Computed values

r2SCAN + Landauer transport run on C-decorated Σ7(321)/[1̄11] STGB in fcc-Ir, interstitial solute, areal density 3.62 nm⁻² (remark: this method missed its lab check on pure metals' clean boundaries; the functionals differ widely on the added resistance; may not be converged) finished: additional specific resistance due to the solute = -0.079 fΩ m², resistance-area product = 0.676 fΩ m², average electron reflection coefficient = 57.5 %, Landauer conductance per unit area = 0.8513 ×10¹⁵ S/m²
HSE06 on r2SCAN geometries run on Ga₂O₃ (amorphous), Ga atom (neighbours O at 1.87, 1.89, 1.92, 1.97 and 1.99 Å; nearest metal Ga at 2.90 Å; 4.7 Å from the defect) at an O vacancy (charge +1; the missing O was bonded to 3 Ga; nearest metals Ga at 1.7 Å, Ga at 2.1 Å, Ga at 2.4 Å, Ga at 3.2 Å and Ga at 3.4 Å) (remark: not checked against measurements; a learned potential made the glass; this method's Ga and In couplings were 30 to 70% too small in two measured radicals; the isotropic part lacks core polarization; this form is never the stable one in HSE06) finished: isotropic hyperfine coupling a_iso of gallium-69 = 138 MHz, smallest-magnitude ⁶⁹Ga A-tensor principal value = 133 MHz, intermediate-magnitude principal value of the ⁶⁹Ga hyperfine tensor = 134 MHz, largest-magnitude principal value of the ⁶⁹Ga hyperfine tensor = 146 MHz
transition-state theory on optB88-vdW//r2SCAN+rVV10 run on clean Ru(0001), reaction C6H13S* + H2O → HexSH + OH* at a full inhibitor layer of hexanethiol (bound by HexSH → C6H13S* + ½ H2; 5.7 per nm²), lateral cell area 1.57 nm², under 10 Pa of gas (remark: r2SCAN+rVV10 missed its lab check on layers' densities and losses; a higher saddle may lie on the way) finished: Arrhenius activation energy of the reaction from the adsorbed state at 250 °C = 1.12 eV, base-10 logarithm of the unimolecular rate constant from the adsorbed state in s⁻¹ at 250 °C = 1.3, log10(k_rev/s⁻¹) at 250 °C = 11.6, lg of the reactive collision probability at the surface at 250 °C = -22.8
r2SCAN run on amorphous Ga-Zn oxide (Ga:Zn = 5:1), Ga atom (neighbours O at 1.85, 1.89 and 1.91 Å; nearest metal Ga at 3.04 Å; 1.89 Å from the defect) with the most spin in its sphere at an O vacancy (charge +1; the missing O was bonded to 2 Ga and 1 Zn; nearest metals Ga at 1.9 Å, Ga at 2.0 Å, Zn at 2.5 Å, Ga at 3.0 Å and Ga at 3.2 Å) (remark: not checked against measurements; a learned potential made the glass; this method's Ga and In couplings were 30 to 70% too small in two measured radicals; the isotropic part lacks core polarization; this form is never the stable one in HSE06) finished: isotropic hyperfine coupling a_iso of gallium-69 = 1979 MHz, smallest-magnitude ⁶⁹Ga A-tensor principal value = 1918 MHz, intermediate-magnitude principal value of the ⁶⁹Ga hyperfine tensor = 1925 MHz, largest-magnitude principal value of the ⁶⁹Ga hyperfine tensor = 2092 MHz
r2SCAN ΔSCF run on diamond-cubic germanium, N–O defect pair (N(Ge)–Oᵢ), at the measured lattice, charge -1, atom: N with 3 Ge at 1.90 to 1.95 Å, part of the defect (remark: such values missed their lab check; one k-point can split like atoms by about 0.3 eV) finished: N 1s core-level shift with respect to N_Ge in the -1 charge state = -0.09 eV, N 1s initial-state CLS vs. N_Ge (q = -1) = -0.20 eV, final-state screening term in ΔE_B(N 1s) relative to N_Ge(q = -1) = 0.11 eV
DD-PBE0 on HSE06 geometries run on wurtzite zinc(II) oxide (space group P6₃mc, hexagonal), N–H defect pair (N(O)–Hᵢ), charge +1, spin 1/2, about Cs symmetry, nucleus: N with 1 H at 1.03 Å and 3 Zn at 1.98 to 2.30 Å, part of the defect and with the most spin (remark: the sign means little, as η is near 1) finished: e²Qq/h (¹⁴N) = 4.73 MHz
DD-r2SCAN run on w-aluminium nitride, substitutional Ge impurity at the N site, spin-polarized, total moment 1 μB at charge state +4 and 2 μB at charge state +3 (remark: one charge is never the lowest (negative U); an unsure charge correction; such values missed their lab check) finished: Franck–Condon energy E_FC in final charge state +4, from the ground-state geometry of initial charge state +3 = 0.98 eV, dimensionless Huang–Rhys coupling constant S for the defect relaxing in charge state +4 from its charge +3 geometry = 36, effective phonon frequency ħΩ for charge state +4 in the +4/+3 configuration coordinate diagram = 23 meV, Franck–Condon energy E_FC in final charge state +3, from the ground-state geometry of initial charge state +4 = 1.98 eV, dimensionless Huang–Rhys coupling constant S for the defect relaxing in charge state +3 from its charge +4 geometry = 73, effective phonon frequency ħΩ for charge state +3 in the +4/+3 configuration coordinate diagram = 25 meV
r2SCAN on r2SCAN+rVV10 geometries run on freestanding (001)-oriented rutile SnO₂ (P42/mnm) film 10 cation layers thick, clean slab (remark: not checked against measurements) finished: specific surface energy (mean of both faces) = 2.14 J/m2, total energy referenced to the bulk rutile structure (space group P42/mnm) = 601.7 meV per cation, magnitude of the vacuum-level offset between the two faces = 0.00 eV
rev-vdW-DF2 run on Cu(hfac)2 adsorbed on Al-terminated θ-CuAl2(001) precovered with 3.8 C2H5 per nm², 1.83 nm² cell, hfac: hexafluoroacetylacetonate (remark: this method missed its lab check on clean surfaces; the surface itself rearranges; it may split as it lands) finished: ΔΔE_ads vs. clean surface (positive = weaker binding) = 1.89 eV
HSE06 run on substitutional Si on the Hf site in freestanding 1T-HfS₂ monolayer (remark: such values missed their lab check) finished: trap level E_t − E_v (2+/0) = 0.24 eV, trap depth E_c − E_t (2+/0) = 1.94 eV, (+2/0) transition level referenced to vacuum = -6.82 eV
PBEsol on r2SCAN geometries run on Ta2C (space group P-3m1), Ag migration by the vacancy mechanism, on Ta's site, paired with a vacancy of Ta (remark: the same calculation in r2SCAN missed its lab check) finished: activation energy of diffusion at a fixed vacancy concentration = 2.06 eV
r2SCAN run on In-Ga-Zn oxide (amorphous, 1:3:6 metal atomic ratio), In atom (neighbours O at 2.02, 2.11, 2.11, 2.25, 2.27 and 2.37 Å; nearest metal Ga at 2.93 Å), melt-quench model no. 3, without defects (remark: not checked against measurements; a learned potential made the glass) finished: initial-state In 1s core-level shift (CLS) from the mean In binding energy in the defect-free film = -0.06 eV
r2SCAN+rVV10 run on planar-constrained hexagonal h-Ga₀.₇₅Sc₀.₂₅N with 2.08% of the cations replaced by Gd, stress-free, Ga₃₅Sc₁₂GdN₄₈ SQS supercell, one configuration (remark: not checked against measurements) finished: E − E_wz = 261.2 meV per formula unit
r2SCAN+rVV10 run on a shorted capacitor of polar (Pca21) Hf0.5Zr0.5O2 (001) between W(110) electrodes, 8 cation planes thick, ordered alloy, bcc W strained to fit the film, single domain, polarization counted from cubic fluorite, with Si in place of all the outermost cations at its top interface, polarized toward the top interface (remark: not checked against measurements) finished: P_z(film center)/P_z(bulk) = 96 %
r2SCAN + transition-state theory run on interstitial H in amorphous In-Ga oxide (In:Ga = 2:1), 180-atom sample no. 3 (remark: a learned potential made the glass; the activation energy is too high, to judge by measurements) finished: diffusion activation energy of the defect (charge state +1, 100–400 °C) = 1.42 eV, log D_0 (base 10, D_0 in cm²/s) from the Arrhenius relation D = D_0 exp(-E_a/kT), q = +1, 100 to 400 °C = -0.8
r2SCAN+rVV10 run on free-standing pristine graphene, in a periodic sheet of 72 atoms finished: net spin moment = 0.00 μ_B, radius of the widest straight channel through the sheet (to the nuclei) = 1.42 Å, out-of-plane buckling = 0.02 Å
r2SCAN with half a core hole run on amorphous InGaZnO4, O atom (neighbours Ga at 1.89 Å (which has 4 O), Zn at 2.00 Å (4 O), Zn at 2.12 Å (4 O), Zn at 2.13 Å (4 O); 2.41 Å from the defect) at an O vacancy (charge 0; the missing O was bonded to 1 In and 3 Zn; nearest metals In at 1.5 Å, Zn at 2.0 Å, Zn at 2.1 Å, Zn at 2.2 Å and Ga at 3.9 Å), 1 eV broadening, energy scale calibrated to ZnO's measured peak (remark: such values missed their lab check; a learned potential made the glass) finished: leading-edge position of the O K-edge XAS at σ_abs = 0.25 Mb = 532.19 eV, O K-edge XAS centroid (528–548 eV) = 538.58 eV, energy position of peak 1 of 3 in the O K-edge X-ray absorption near-edge structure = 535.6 eV, photon energy of O K-edge absorption peak 2 of 3 = 538.8 eV, position of the 3rd of 3 oxygen K-edge X-ray absorption peaks = 544.8 eV
B2GP-PLYP-D3(BJ)//ωB97X-D3(BJ) run on gas-phase bond fission of SiHFClBr yielding SiHFCl + Br (remark: not checked against measurements) finished: 0 K bond dissociation energy = 4.05 eV
r2SCAN+rVV10 run on Si(110), with one H on each top Si atom, etch step (*Si)(*SiH)2SiF + HF(g) → (*SiH)2SiF2 + *SiH (HF breaking the Si-Si back bond), 1.25 nm² cell (remark: this method missed its lab check on barriers) finished: activation barrier relative to the adsorbed reactants = 1.75 eV, barrier height relative to the separated reactants = 1.45 eV, activation energy of the reverse reaction = 2.45 eV
PBE0-D3(BJ)//ωB97X-D3(BJ) run on the gas-phase dissociative ionization e⁻ + (SiMe2OMe)2O → CH3Si(O)(CH3)OCH3⁺ (rearranged) + SiMe2(OMe) + 2 e⁻, parent molecule: 1,3-dimethoxytetramethyldisiloxane (remark: not checked against measurements) finished: thermochemical onset at 0 K = 11.85 eV
one-shot HSE06 on r2SCAN+rVV10 orbitals and geometries run on freestanding (110)-oriented ZrO₂ thin film 8 cation layers thick, cut from the ferroelectric orthorhombic Pca2_1 phase, polar direction c, at the film's own equilibrium in-plane lattice, areas of the bulk-truncated cell, no surface passivation (remark: not checked against measurements) finished: specific surface energy (mean of both faces) = 1.52 J/m2, energy difference E − E_m (m: bulk monoclinic P21/c phase) = 501.9 meV per cation, E_rel of the parent crystal (reference: bulk monoclinic P21/c) = 62.4 meV per cation
r2SCAN run on IrAl (space group Pm-3m), free-standing 1.21 nm diameter [110] nanowire, 36 atoms per repeat, as Al18Ir18 (remark: magnetic here, unlike the bulk, perhaps spuriously; functionals differ widely on its moments) finished: maximum atomic magnetic moment = 0.45 μ_B, min. on-site moment μ_min (negative if antiparallel to μ_max) = -0.01 μ_B, summed site magnetic moments Σm_i per 36-atom cell = 3.16 μ_B
PBEsol ΔSCF on r2SCAN+rVV10 geometries run on clean W(110), N atom (in C6H18HfN3; bonded to 2 C and Hf, and to W of the surface; one of 2 alike) of the adsorbed product of the step Hf(NMe2)4 → Hf(NMe2)3* + NMe2*, surface coverage 0.88 nm⁻² (remark: its lab check passed, but had no case like this; the product may have lower forms) finished: E_B(N 1s) (E_F = 0, calibrated to one experimental line) = 398.84 eV
PBE0-D3(BJ)/SMD//B3LYP-D4 run on the aqueous cleavage of the Si-N bond of Si(OH)3-NHSiH3 (a cluster model of silicon nitride) by H3PO4, 3 further explicit waters, etchant at 1 mol/L, associative path (remark: this method missed its lab check; the change with temperature is unreliable; ωB97M-V's Si-N barriers are far below those from measured etch rates) finished: log10 of the per-bond transition state theory rate in s⁻¹ at 80 °C in 1 M etchant = 5.2, log10 of the per-bond transition state theory rate in s⁻¹ at 160 °C in 1 M etchant = 4.5
rev-vdW-DF2 run on cyclo[CCH(O)CHCHCHCH₂]_ads → cyclo[CCH(O)CHCHCHCH]_ads + H_ads at the rhodium (211) surface finished: C-H bond length in the transition state (breaking bond) = 1.70 Å, imaginary frequency of the transition state (magnitude, rigid slab) = 746 cm-1, net Bader charge on the adsorbate in the activated complex = -0.76 e, zero-point vibrational energy correction to the forward reaction barrier = -0.20 eV
scalar-relativistic r2SCAN run on pair of neutral Zn and Nb atoms in vacuum, most stable electronic state found finished: energy of the next electron configuration found above the lowest at 0.8 Å separation = 0.17 eV, energy of the next electron configuration found above the lowest at 0.9 Å separation = 0.12 eV, energy of the next electron configuration found above the lowest at 1 Å separation = 0.08 eV, energy of the next electron configuration found above the lowest at 1.1 Å separation = 0.21 eV, energy of the next electron configuration found above the lowest at 1.2 Å separation = 0.20 eV, energy of the next electron configuration found above the lowest at 1.3 Å separation = 0.11 eV
PBE0-D3(BJ)/SMD//B3LYP-D4 run on OH⁻-induced Si–C bond scission in SiF₃–CH₃ (low-k OSG cluster model) in aqueous solution, associative pathway, 2 additional explicit waters, etchant concentration 1 mol/L (remark: this method missed its lab check) finished: Gibbs free energy of the reactant complex relative to the separated reactants at 25 °C = 33.9 kJ/mol, ΔG_TS1 referenced to the separate reactants (Si–O bond making and H transfer, T = 25 °C) = 37.7 kJ/mol, free energy of the adduct intermediate relative to the isolated reactants at 25 °C = -49.8 kJ/mol, Gibbs energy of the second transition state relative to the separated reactants (Si-O forms, Si-C breaks and H transfer, 25 °C) = 88.6 kJ/mol, relative Gibbs energy of the post-reaction complex (25 °C, separated reactants as zero) = -144.0 kJ/mol
r2SCAN+rVV10 run on polar orthorhombic (Pca21) ZrO₂ with Ge on 6.25% of the cation sites, (001) film, +2% biaxial strain, Zr₃₀Ge₂O₆₄ SQS cell, homogeneous polarization switching via the tetragonal phase (remark: not checked against measurements) finished: relative energy of the reversed state (initial state = 0, dopants not redistributed) = 8.6 meV per formula unit, P_s = ΔP/2 along the c axis = 34.8 μC/cm²
LAK with a full core hole on r2SCAN geometries run on In-Ga-Zn oxide (amorphous, 4:1:1 metal atomic ratio), O atom (neighbours Zn at 1.98 Å (which has 5 O), In at 2.13 Å (4 O), In at 2.16 Å (6 O), In at 2.22 Å (6 O); 2.96 Å from the defect) at an O vacancy (charge 0; the missing O was bonded to 2 In, 1 Ga and 1 Zn; nearest metals Ga at 1.3 Å, In at 2.0 Å, In at 2.4 Å, Zn at 2.5 Å and In at 3.5 Å), broadening width 1 eV, energies corrected to reproduce the experimental peak in ZnO (remark: not checked against measurements; a learned potential made the glass) finished: O K-edge absorption cross section at the 1st of 5 peaks = 0.69 Mb, X-ray absorption cross-section σ at the 2nd of 5 O K-edge peaks = 0.84 Mb, oxygen K-edge X-ray absorption cross section at peak 3 of 5 = 0.75 Mb, peak absorption cross section σ_peak at the oxygen K edge (4th peak out of 5) = 0.64 Mb, peak absorption cross section σ_peak at the oxygen K edge (5th peak out of 5) = 0.48 Mb
r2SCAN run on interstitial O in amorphous In-Ga-Zn oxide (In:Ga:Zn = 3:2:1), at a site where it rests at charge 0 as a peroxide ion, with O bonded to Ga at 1.97 Å, Ga at 2.02 Å, Zn at 2.15 Å, and O bonded to In at 2.18 Å, Zn at 2.24 Å (remark: a learned potential made the glass; not checked against measurements, and a related check on crystals missed; the RPA puts such levels lower in energy; one site in one model) finished: trap depth E_c − E_t (0/2-) = 0.45 eV
HSE06 on r2SCAN geometries run on amorphous In-Ga-Zn oxide (In:Ga:Zn = 1:3:2), Ga atom (bonded to 4 O; 3.37 Å from the defect) at interstitial H (charge -1; as a hydroxyl; nearest metals Ga at 2.4 Å, Zn at 2.7 Å, Ga at 2.9 Å, In at 3.1 Å and In at 3.2 Å) (remark: such values missed their lab check; a learned potential made the glass; metals trap two of the electrons, and in HSE06 such forms are almost never as stable as charge +1; includes a lasting rearrangement of the glass) finished: ⁷¹Ga quadrupole coupling constant (C_Q) = 12.4 MHz
CCSD(T)//ωB97X-D3(BJ) run on gas-phase DEA reaction ZrF₃Cl + e⁻ → ZrF₃ + Cl⁻ (remark: not checked against measurements) finished: thermochemical onset at 0 K = 1.56 eV